Calculated properties

| Compound | Case | Functional | Remark | Energy of reaction for ligand uptake [eV] |
|---|---|---|---|---|
| fluorinated alpha-Al2O3(0001), 10.2 F/nm² | reaction AlI2* + F* + SiI4(g) → AlI3* + SiFI3(g) at a top Al atom (originally bonded to 3 F and 3 O), reconstructed surface, 1.37 nm² cell | RPBE//r2SCAN+rVV10 | not checked against measurements; a state may be metastable; the starting site has a lower form; the surface has many rebuilt forms, and lower ones may exist | 1.04 |
| amorphous AlF3 (a-AlF3) | reaction Al(Me2amd)* + F* + H(Me2amd)(g) → Al(Me2amd)2* + HF(g) (Me2amd = N,N'-dimethylacetamidinate) at a top Al atom (originally bonded to 5 F), surface area of 1.39 nm² per cell | RPBE//r2SCAN+rVV10 | not checked against measurements; one site of one small amorphous model | 1.20 |
| amorphous HfO2 with 6.7 F per nm² | reaction Hf* + F* + HCOOH(g) → Hf(HCOO)* + HF(g) at a top Hf atom (originally bonded to 5 F and 1 O), 1.19 nm² cell | HSE06-D3(BJ)//r2SCAN+rVV10 | not checked against measurements; one patch of a glass that a learned potential made; the surface is metastable, as it has a lower form | -0.22 |